- aqueous species Ce(C3H3O4)(H2O)7³⁺, tricapped trigonal prismatic, singlet, ligand bound by 2 carboxyl O, protonated at carboxyl O; ligand, in any protonation state: malonate: ωB97M-V/SMD//B3LYP-D4 with no outer waters lowest Wiberg bond index (WBI) among the Ce–carboxyl O bonds 0.40, greatest Wiberg BO of any Ce–O(carboxy) bond 0.94, smallest WBI between Ce and a coordinated water molecule 0.38, max. WBI(Ce–OH2) 0.43
- gas-phase conversion of ReF6 to Re(NH2NH)F5 via protonolysis by N2H4 with release of HF: transition-state theory with Eckart tunneling on PBE0-D3(BJ)//ωB97X-D3(BJ) (remark: the same calculation in ωB97M-V missed its lab check on rates; strong spin-orbit coupling is left out) common logarithm of the high-pressure limiting rate coefficient in cm³ molecule⁻¹ s⁻¹ at 100 °C -16.6, common logarithm of the high-pressure limiting rate coefficient in cm³ molecule⁻¹ s⁻¹ at 200 °C -16.3, common logarithm of the high-pressure limiting rate coefficient in cm³ molecule⁻¹ s⁻¹ at 300 °C -16.1, common logarithm of the high-pressure limiting rate coefficient in cm³ molecule⁻¹ s⁻¹ at 400 °C -15.9
- bare TiN(100), Ni atom (in C5H5Ni; bonded to 5 C, and to N of the surface) of reacted NiCp2 (split into C5H5Ni (on N) and C5H5 (on Ti)), coverage 0.86 per nm²: r²SCAN+rVV10 (remark: other products may be lower) minimum bond distance r_min(Ni–C) 2.11 Å, largest bonded Ni–C distance 2.13 Å, adsorbate–surface Ni–N bond length 1.81 Å, height along the surface normal, measured from the adsorbate-free slab's topmost heavy atom 1.7 Å
- the aqueous equilibrium [B(C2O4)(OH)(H2O)] ⇌ [B(C2O4)(OH)2]⁻ + H⁺, ligand, in any protonation state: oxalate: LC-ωPBE-D3(BJ)/SMD//B3LYP-D4 with no outer waters and a literature proton hydration energy (remark: the same calculation in ωB97M-V/SMD missed its lab check; the method's mean absolute error on like measurements is 4.1 log units) pKa (25 °C) -5.2